Calculated properties

Crystal; Symmetry; Case; Functional; Remark; Local spin population from Voronoi analysis [electrons]
4H-silicon carbide; P63mc, no. 186; Rh_i center, 4H polytype, charge +1, spin 1, about C3v symmetry, nucleus: C with 4 Si at 1.88 to 1.90 Å, 5.0 Å from the atom with the most spin, mean of 6 alike; r2SCAN on HSE06 geometries; the ground state is unsure; 0.006
monoclinic ZrO2; P21/c; Nb on Zr's site next to Sr on Zr's site, charge 0, spin 1/2, about C1 symmetry, nucleus: Nb with 7 O at 1.83 to 2.30 Å, part of the defect, 3.92 Å from the atom with the most spin; DD-PBE0 on HSE06 geometries; this charge is never the stable one; 0.000
monoclinic hafnium oxide; -; (C_O–Mg_Hf) defect complex, charge -1, spin 1/2, on the O site with 3 Hf at a mean 2.08 Å, about C1 symmetry, nucleus: Hf with 6 O at 1.98 to 2.32 Å and 1 C at 2.47 Å, 2.47 Å from the atom with the most spin; r2SCAN on HSE06 geometries; this charge is never the stable one; 0.056